Simulation summary

tetragonal Cd4Rb2Cs2Sb3As (space group I4mm) by DFT-r2SCAN → average DOS within approximately ±0.4 eV of the Fermi level 0.110 states/eV per atom, G_H 10.45 GPa, aggregate Young's modulus Y (VRH) 26.67 GPa, ΔH_mix relative to CsRbCd2Sb2 (P4mm) and CsRbCd2As2 (P4mm) 9.233 meV per atom, Voigt-Reuss-Hill Poisson ratio ν_VRH 0.276, polycrystalline P-wave velocity 2.531 km/s
orthorhombic Bi2Ti (space group Fddd) by r²SCAN+D3(BJ)-ATM → cell volume per atom 24 Å3/atom
Sn2Pd8Pt, (001)-oriented film, ≈12-Å-thick layer with the outermost Pd substituted by Ni, indices in the ordered crystal's lattice basis by DFT-PBEsol → average DOS within approximately ±0.2 eV of the Fermi level 1.009 states/eV per atom, spin polarization around the Fermi energy -41.21 %, highest spin magnetic moment among all atomic sites 0.750 Bohr magnetons
LaTiO3 (space group C2/m), (001) surface, 17.5 Å film by DFT (LDA) → average DOS within approximately ±0.2 eV of the Fermi level 0.371 states/eV per atom